First-principles data

When an added F atom (bonded to 1 Ga at 1.85 Å; 4.0 Å into the amorphous InGaZnO4 from the interface) at an O vacancy with added F (charge +1; 4.0 Å into the amorphous InGaZnO4 from the interface) in a stack of amorphous SiO2 on amorphous InGaZnO4 (model 2) is calculated with DFT-HSE06 (remark: one small model of the interface; includes a wider rearrangement of the stack; atoms move off their sites), the ground-state intrinsic atomic orbital (IAO) charge on the fluorine atom is -0.55 e.